DFT results

DFT-PBEsol gives TlY₂CsSe₄ [#187] (+1% strain along [0001], no Poisson relaxation) a lowest zone-centre optic mode frequency (negative when imaginary) of 35.75 cm-1, a one-third of the trace of the high-frequency dielectric tensor of 6.945, a polarization-averaged long-wavelength refractive index of 2.635 and a birefringence (n_e − n_o) of -0.084. DFT-PBEsol gives MgCd4ZnO6 [Pm] a bulk elastic modulus of 89 GPa.